Simulation summary

According to hybrid DFT (HSE06), ScAg3AsPO8 in Cm has a mean atomic volume of 13 Å^3/atom.
At the EAM (force field) level, Fe7Ni3 in C2/m shows a mean atomic volume of 12 Å^3/atom.